GaInO3 (R3c) / DFT-PBE / heat of formation: -1.6 eV atom⁻¹
Ti3Zn3N (Fd-3m) / DFT-r2SCAN (remark: doubtful: it includes the strain energy of another functional's geometry) / heat of formation: -0.8 eV atom⁻¹
ZrCo6Ge6 (P6/mmm) / WC / heat of formation: -0.4 eV atom⁻¹
zinc germanium nitride (ZnGeN2) (R3m) / PET-OMat-S+D3(BJ) (machine-learned potential) / heat of formation: -0.2 eV atom⁻¹
AgBiAsI (P3m1) / WC (remark: doubtful: it includes the strain energy of another functional's geometry) / heat of formation: -0.2 eV atom⁻¹
ScInAl2O6 (R3) / DFT-PBE / heat of formation: -2.7 eV atom⁻¹
Si2GeSn (R3m) / DFT-PBEsol (remark: doubtful: it includes the strain energy of another functional's geometry) / heat of formation: 0.1 eV atom⁻¹
GaAlNP (R3m) / rSCAN / heat of formation: -0.6 eV atom⁻¹